3C-SiC [F-43m], vacancy of Si, net spin 0 μB at charge 0 and 1 μB at charge -1, in a metastable form at charge -1 by DD-r2SCAN (remark: the spin is unsure; may be a broken-symmetry spin state; such values missed their lab check) → E(q = 0, Req of q = -1) − E(q = 0, Req of q = 0) 0.26 eV, Huang–Rhys factor in charge state 0, starting from the geometry of charge state -1 4.0, energy of the effective phonon mode at charge 0, 1D configuration coordinate for the 0/-1 transition 55 meV, E(q = -1, Req of q = 0) − E(q = -1, Req of q = -1) 0.26 eV, Huang–Rhys factor in charge state -1, starting from the geometry of charge state 0 4.0, energy of the effective phonon mode at charge -1, 1D configuration coordinate for the 0/-1 transition 55 meV
rutile SnO2 [P4_2/mnm], W-on-Sn substitution (W_Sn), net magnetization 0 μB (q = +2), 1 μB (q = +1) by HISS (remark: such values missed their lab check) → E(q = +2, Req of q = +1) − E(q = +2, Req of q = +2) 0.99 eV, Huang–Rhys factor in charge state +2, starting from the geometry of charge state +1 21, energy of the effective phonon mode at charge +2, 1D configuration coordinate for the +2/+1 transition 40 meV, E(q = +1, Req of q = +2) − E(q = +1, Req of q = +1) 0.99 eV, Huang–Rhys factor in charge state +1, starting from the geometry of charge state +2 22, energy of the effective phonon mode at charge +1, 1D configuration coordinate for the +2/+1 transition 40 meV
α-quartz SiO2, Y-on-Si substitution (Y_Si), net magnetization 2 μB (q = +1), 1 μB (q = 0) by DD-r2SCAN (remark: it has rearranged away from the named sites; the same atoms are lower as another defect; such values missed their lab check) → E(q = +1, Req of q = 0) − E(q = +1, Req of q = +1) 1.80 eV, Huang–Rhys factor in charge state +1, starting from the geometry of charge state 0 73, energy of the effective phonon mode at charge +1, 1D configuration coordinate for the +1/0 transition 21 meV, E(q = 0, Req of q = +1) − E(q = 0, Req of q = 0) 1.99 eV, Huang–Rhys factor in charge state 0, starting from the geometry of charge state +1 67, energy of the effective phonon mode at charge 0, 1D configuration coordinate for the +1/0 transition 26 meV
beta-Si3N4, P-on-Si substitution (P_Si), net magnetization 1 μB (q = -2), 0 μB (q = -3) by DD-r2SCAN (remark: it has rearranged away from the named sites; one charge is never the lowest (negative U); such values missed their lab check) → E(q = -2, Req of q = -3) − E(q = -2, Req of q = -2) 1.39 eV, Huang–Rhys factor in charge state -2, starting from the geometry of charge state -3 28, energy of the effective phonon mode at charge -2, 1D configuration coordinate for the -2/-3 transition 46 meV, E(q = -3, Req of q = -2) − E(q = -3, Req of q = -3) 1.34 eV, Huang–Rhys factor in charge state -3, starting from the geometry of charge state -2 23, energy of the effective phonon mode at charge -3, 1D configuration coordinate for the -2/-3 transition 54 meV